{"formula": "bare (0001)-oriented cobalt surface", "case": "surface Co atom (bonded to 2 H and 9 Co; 0.1 Å above the adsorbate-free surface's top heavy atom) beside the adsorbed product of the step H2 → H* + H* (H2 dissociates at a bond to H), 1.19 nm⁻² coverage", "xc": "RPBE ΔSCF on r2SCAN+rVV10 geometries", "remark": "the product may have lower forms; about the mean of a spin-split line", "XPS chemical shift of Co 2p3/2 from the substrate component [eV]": -0.15}
{"formula": "polar orthorhombic HfO2", "sg": "Pca21, no. 29", "case": "fluorine–strontium complex (FO–SrHf), charge 0, spin 1/2, on the O site with 3 Hf at a mean 2.10 Å, about C1 symmetry, nucleus: O with 3 Hf at 2.03 to 2.14 Å, 4.54 Å from the atom with the most spin", "xc": "r2SCAN on HSE06 geometries", "remark": "this charge is never the stable one; the electron may be partly the host's own; in a test radical the isotropic part was over 25% off the all-electron value", "isotropic hyperfine parameter a for ¹⁷O [MHz]": -3.66, "anisotropic ¹⁷O hyperfine coupling constant b (A∥ = a + 2b) [MHz]": -3.70}
{"formula": "Cl-substituted O dangling bond (one Hf back bond) near the amorphous HfO2/monolayer WS2 interface", "case": "at a depth of 2.0 Å in amorphous HfO2 from interface 1", "xc": "r2SCAN+rVV10", "remark": "one site in one model; not checked against measurements", "passivation reaction energy (negative if exothermic) exchanging atoms with Cl2 molecules and O2 molecules (Fermi level at mid-gap of monolayer WS2) [eV]": -0.64}
{"formula": "cubic AsB", "case": "germanium substitutional on boron (GeB), most favourable atomic arrangement for each defect charge", "xc": "DD-r2SCAN", "remark": "not checked against measurements", "relaxation volume in charge state 0 [Å^3]": 15.5, "biaxial strain coefficient of the formation energy, (001) plane, tensile strain positive, charge state q = 0 [meV/%]": -216, "dE_f/dε (uniaxial stress ∥ [110], tensile ε > 0, q = 0) [meV/%]": -106}
{"formula": "H-terminated Si(100)-(2×1) with one H per dimer atom", "case": "reaction Si-H* + WCl5 → Si-WCl4* + HCl (ligand exchange on a hydrogen-ended surface), 1.18 nm² surface cell", "xc": "HSE06-D3(BJ)//r2SCAN+rVV10 with a ωB97M-V cluster correction", "remark": "not checked against measurements", "activation energy Ea measured from the adsorbed state [eV]": 1.13, "transition-state energy relative to the separated reactants [eV]": 0.17, "reverse energy barrier from the product state before desorption [eV]": 0.58, "overall ΔE‡ including the desorption step (greatest rise from any state to any that follows it) [eV]": 1.13}
{"formula": "amorphous SiO2 surface model (OH coverage = 4.1 nm⁻²)", "case": "band of the bend of OH bonded to Si (the highest in wavenumber of 3 such; one mode per cell) at the reacting site before the step O-H* + (O)2Hf(NEtMe)2* → (O)3Hf(NEtMe)* + HNEtMe (earlier: Hf(NEtMe)4 binds at O-H and loses NEtMe as HNEtMe, then the grafted group loses NEtMe as HNEtMe to another O-H), 1.5 nm² supercell", "xc": "rev-vdW-DF2", "remark": "not checked against measurements; one small patch, and a learned potential made the glass", "out-of-plane IR intensity per cell [km/mol]": 25}
{"formula": "α-Al2O3", "sg": "R-3c, no. 167", "case": "iron at an interstitial site (Fe_i), μ_tot(q = +1) = 3 μB, μ_tot(q = 0) = 2 μB", "xc": "HISS", "remark": "such values missed their lab check", "emission linewidth at 0 K for hole capture by the 0 charge state [eV]": 0.79}
{"formula": "diamond-cubic Ge", "sg": "Fd-3m", "case": "In on Ge's site next to P on Ge's site, at the measured lattice, charge 0, atom: P with 3 Ge at 2.39 Å and 1 In at 2.56 Å, part of the defect", "xc": "r2SCAN ΔSCF", "remark": "such values missed their lab check, which had only other elements; one k-point can split like atoms by about 0.3 eV", "P 2p XPS chemical shift vs. P on the Ge site (q = +1) [eV]": -0.62, "P 2p initial-state CLS vs. P_Ge (q = +1) [eV]": -0.68, "core-hole screening contribution to the P 2p binding-energy shift with respect to substitutional P_Ge with charge +1 [eV]": 0.06}
{"formula": "In-Ga-Zn oxide (amorphous, 1:4:1 metal atomic ratio)", "case": "O atom (bonded to 1 In, 1 Ga and 1 Zn; 3.23 Å from the defect) at interstitial H (charge -1; as H on metal; nearest metals In at 1.8 Å, Ga at 2.2 Å, Ga at 2.5 Å, Ga at 2.7 Å and In at 2.8 Å)", "xc": "r²SCAN", "remark": "such values missed their lab check; a learned potential made the glass; usually not the lowest form at this charge; includes a lasting rearrangement of the glass", "oxygen-17 quadrupolar coupling C_Q [MHz]": 4.74, "quadrupolar asymmetry parameter ηQ": 0.60}
{"formula": "migration of F along a Σ3 [1-10](112) symmetric tilt grain boundary in fcc-Rh", "xc": "PBEsol", "remark": "the same calculation in r2SCAN missed its lab check", "migration energy of the F–vacancy pair on Rh sites along [1-10] [eV]": 1.28, "migration energy of the F–vacancy pair on Rh sites along [11-1] [eV]": 1.52, "F interstitial migration barrier along [1-10] [eV]": 0.38, "F interstitial migration barrier along [11-1] [eV]": 2.15}
{"formula": "W on Hf's site near the interface of amorphous HfO2 on monolayer WSe2", "case": "2.7 Å into the amorphous HfO2 from interface 1, at a site bonded to 7 O", "xc": "HSE06+D3(BJ)", "remark": "one site in one model; this method missed its lab check", "disproportionation energy U_eff for 2 D^q → D^(q+1) + D^(q−1), q = +1 [eV]": 0.81}
{"formula": "gallium zinc oxide (amorphous, 1 Ga per 2 Zn)", "case": "O atom (bonded to 1 Ga and 2 Zn; 2.62 Å from the defect) at an O vacancy with one H 3.8 Å away (charge -1; as H on metal; the missing O was bonded to 2 Ga and 1 Zn; the metals nearest to the vacant site are Zn at 1.7 Å, Ga at 1.8 Å, Zn at 2.1 Å, Zn at 2.4 Å and Zn at 2.8 Å)", "xc": "r²SCAN", "remark": "not checked against measurements; a learned potential made the glass; metals trap two of the electrons, and in HSE06 such forms are almost never as stable as charge +1; without the cell's charged background, about 0.2 eV higher per unit of positive charge; with the core hole its sign may differ", "initial-state O 1s core-level binding energy shift relative to the O average in the defect-free film [eV]": -0.34, "O 1s binding energy shift in the initial-state approximation, relative to the same atom without the defect [eV]": -0.16}
{"formula": "molybdenite (MoS2)", "sg": "P63/mmc, no. 194", "case": "fluorine–selenium complex (FS–SeS), 2H polytype, at the measured lattice, charge +1, atom: Se with 3 Mo at 2.51 to 2.53 Å, 6 S at 3.15 to 3.24 Å and 1 F at 3.18 Å, part of the defect", "xc": "PBEsol ΔSCF on r2SCAN geometries", "remark": "such values missed their lab check, which had only other elements", "Se 3d XPS chemical shift vs. Se on the S site (q = 0) [eV]": 0.39}
{"formula": "amorphous Ga-Zn oxide (Ga:Zn = 5:1)", "case": "O atom (bonded to 1 Ga and 2 Zn; 2.58 Å from the defect) at interstitial H (charge -1; as a hydroxyl; nearest metals Ga at 2.4 Å, Ga at 2.6 Å, Zn at 2.7 Å, Ga at 3.0 Å and Ga at 3.2 Å)", "xc": "r²SCAN", "remark": "such values missed their lab check; a learned potential made the glass; metals trap two of the electrons; includes a lasting rearrangement of the glass", "oxygen-17 quadrupolar coupling C_Q [MHz]": 4.71, "quadrupolar asymmetry parameter ηQ": 0.76}
{"formula": "atomic phosphorus on Cu(100)", "case": "P at its most stable site, 1.7 atoms/nm²", "xc": "rev-vdW-DF2", "remark": "this method missed its lab check on pure metals", "binding energy of P to the surface with respect to gaseous PH3 minus 3/2 H2 (negative when exothermic) [eV]": -1.14}
{"formula": "hydroxylated MgO(111), with 13.1 bridging OH per nm²", "case": "recoil ejection of H from the surface, outermost H atom with 1 H-O bond to the surface, recoil along the outward surface normal, 0.91 nm² cell, 0 K", "xc": "r2SCAN molecular dynamics", "remark": "not checked against measurements", "estimated residual outward kinetic energy of H after escape, for a recoil energy of 5.644 eV [eV]": 0.09, "estimated residual outward kinetic energy of H after escape, for a recoil energy of 7.775 eV [eV]": 2.34}
{"formula": "H_i in a-In-Ga-Zn-O (In:Ga:Zn = 2:1:1)", "case": "realization no. 7 of the 171-atom cell, electron chemical potential at the CBM, atomic reference ½H2", "xc": "HSE06", "remark": "a learned potential made the glass; the activation energy is too high, to judge by measurements", "E_f + Em (lowest formation energy, long-range migration barrier), q = +1 [eV]": -0.02}
{"formula": "zincblende SZn", "case": "gold substitutional on zinc (AuZn), μ_tot(q = 0) = 1 μB, μ_tot(q = -1) = 0 μB", "xc": "HISS", "remark": "such values missed their lab check", "relaxation energy in charge state 0, from the equilibrium geometry of charge state -1 [eV]": 0.32, "Huang–Rhys factor on the q = 0 potential energy surface, starting from the q = -1 structure": 22, "ħΩ (charge 0, 0/-1 configuration coordinate) [meV]": 12, "relaxation energy in charge state -1, from the equilibrium geometry of charge state 0 [eV]": 0.36, "Huang–Rhys factor on the q = -1 potential energy surface, starting from the q = 0 structure": 23, "ħΩ (charge -1, 0/-1 configuration coordinate) [meV]": 13}
{"formula": "the reaction NiCl2* → NiCl* + Cl* on Ni/Si-terminated NiSi(010) (axes b < a < c)", "xc": "r2SCAN+rVV10//rev-vdW-DF2", "remark": "this method puts whole depositions too far uphill", "reaction energy E_rxn, non-interacting separate adsorbates [eV]": -0.62}
{"formula": "Mo interstitial in a-La2O3", "case": "+1 charge state, average over supercells", "xc": "r²SCAN", "remark": "a learned potential made the glass", "QTAIM charge of Mo at the start of migration [e]": 0.98, "net spin moment at the start of migration [μB]": 3, "nearest-neighbor distance of Mo in the initial state of migration [Å]": 2.10, "initial-state strain energy of the glass matrix for migration [eV]": 1.06}
{"formula": "indium gallium oxide (amorphous, 2 In per 1 Ga)", "case": "O atom (bonded to 3 In and 1 Ga; 3.25 Å from the defect) at an O vacancy (charge 0; the missing O was bonded to 2 In and 1 Ga; nearest metals Ga at 1.5 Å, In at 1.9 Å, In at 2.4 Å, In at 3.2 Å and Ga at 3.3 Å)", "xc": "LAK on r2SCAN geometries", "remark": "such values missed their lab check; a learned potential made the glass; the sign means little, as η is near 1", "oxygen-17 quadrupolar coupling C_Q [MHz]": 2.70}
{"formula": "ordered Ga0.5Al0.5Sb", "sg": "P-4m2, no. 115", "case": "carbon substitutional on aluminum (CAl), ordered alloy", "xc": "r2SCAN+rVV10 with HSE06 band edges", "remark": "spin-orbit coupling matters here, and is left out; this method missed its lab check", "donor level (+/0) above Ev [eV]": 0.67, "donor level (+/0) below Ec [eV]": 0.42}
{"formula": "N-on-O substitutional defect near the amorphous Al2O3/amorphous InGaZnO4 heterointerface", "case": "interface 2, depth 5.2 Å into a-Al2O3, 3 aluminum neighbors", "xc": "HSE06", "remark": "one site in one model; this method missed its lab check; includes rebonding", "vertical CTL (-1 → 0) referenced to the VBM of a-InGaZnO4 [eV]": 0.40, "relaxation energy after the vertical transition from charge -1 to 0 [eV]": 2.20, "mass-weighted structural difference between the equilibrium geometries in charge states 0 and -1 [amu^½ Å]": 7.5}
{"formula": "the reaction Al(N(CH3)2)(iPr-amd)* → Al(iPr-amd)* + N(CH3)2* on Al-terminated NiAl(100)", "case": "iPr-amd: N,N'-diisopropylacetamidinate", "xc": "rev-vdW-DF2", "remark": "this method puts whole depositions too far uphill", "reaction energy E_rxn, non-interacting separate adsorbates [eV]": -0.34}